Calculated properties

DFT (PBE) predicts that Hf4Co7Ge6 (space group Im-3m, cubic) (at 5 GPa) has a computed band gap of 0.00 eV. SCAN predicts that LaScB2O6 (space group R-3, rhombohedral) has a hole mass (harmonic mean over directions) of 1.881 m_e. DFT (PBE) gives PtCoSi2 (space group Pmn2_1, orthorhombic) a volume of 13.6 Å³ per atom. PBE+D3(BJ) gives ordered InTe0.5Se0.5 (space group Cm, monoclinic) (-2.4% biaxial strain in the (001) plane) a longest distance from In to its first shell of neighbours of 2.828 Å and a strain normal to the (001) plane of 1.804 %. DFT (PBEsol) predicts that ordered Sn0.75Ge0.25O2 (space group C2/m, monoclinic) (+1.5% biaxial strain in the (010) plane) has a computed smallest direct gap of 0.763 eV. DFT (PBEsol) gives Ni3AgAl4 (space group Cmmm) a longest distance from Ni to its first shell of neighbours of 3.113 Å. PBE+D3(BJ) gives InLiO (space group P4/mmm, tetragonal) (+0.8% biaxial strain in the (110) plane) a density of states within about 0.2 eV of the Fermi level of 0.139 states/eV per atom. HSE06 hybrid DFT gives alpha-Bi2SeO5 (-4.5% biaxial strain in the (100) plane) a computed band gap of 4.00 eV. PET-OMat-S (machine-learned potential) predicts that ScTaSbP (space group P-6m2) (-1.2% uniaxial strain along [1-100]) has an energy relative to the unstrained cell of 0.626 meV/atom and a uniaxial stress, positive in tension of -0.838 GPa. r2SCAN meta-GGA gives CoIr3Si4 (space group Pm) a volume of 13.4 Å³ per atom. DFT (PBE) predicts that ordered Si0.375Ge0.625 (space group P-43m, cubic) has a density of 4.153 g/cm³, a mean distance to the nearest neighbour of 2.435 Å, a lattice constant a of 5.635 Å and a mean distance from the Ge site to its 4 nearest neighbours of 2.446 Å. HSE06 hybrid DFT predicts that ZnTiBr6 (space group R-3) has a computed band gap of 1.98 eV. DFT (PBEsol) gives GaAlB2N4 (space group Cm) a lattice constant a of 10.51 Å, a lattice constant b of 2.827 Å, a lattice constant c of 5.015 Å, a density of 4.380 g/cm³, a mean distance to the nearest neighbour of 1.666 Å and a β of the conventional cell of 117.5 °. TPSS predicts that TaMoB4 (space group P-6m2, hexagonal) (remark: doubtful: it includes the strain energy of another functional's geometry) has a formation energy of -0.56 eV per atom. MACE-MPA-0 (machine-learned potential) predicts that Ta2Nb3As5 (space group C2/m) (remark: without LO-TO splitting) has a highest zone-center phonon of 237 cm⁻¹. SevenNet-0 (machine-learned potential) predicts that TaNbMoP3 (space group R3, rhombohedral) (-1.6% biaxial strain in the (10-10) plane) has a volume of 15.4 Å³ per atom. DFT-LDA gives Ru2PdNiSi2 (space group P-6m2) a computed band gap of 0.00 eV. DFT (PBEsol) predicts that PtSe (space group P42/mmc) (on the lattice of PtS) has a computed band gap of 0.46 eV. SCAN predicts that Ba3HfTi2O9 (space group Amm2) has a computed smallest direct gap of 3.273 eV. DFT-LDA gives WCu (space group Pmma, orthorhombic) (on the lattice of WIr) a density of states within about 0.2 eV of the Fermi level of 0.666 states/eV per atom and a mean Fermi velocity of 4.369 10⁵ m/s. HSE06@PBE gives an ultrathin sheet of HfSSe (+2% biaxial strain in its plane) a computed smallest direct gap of 1.982 eV. HSE06+D3(BJ) predicts that an ultrathin sheet of gallium triiodide has a computed smallest direct gap of 2.352 eV. RPBE+D3 predicts that an ultrathin sheet of ZnSnBr6 (+2% biaxial strain in its plane) has an ionization energy of 7.13 eV. PET-OMat-S (machine-learned potential) gives rhombohedral perovskite lanthanum gallate (+1.5% uniaxial strain along [0001], other dimensions held) an energy relative to the unstrained cell of 2.338 meV/atom and a uniaxial stress, positive in tension of 3.993 GPa.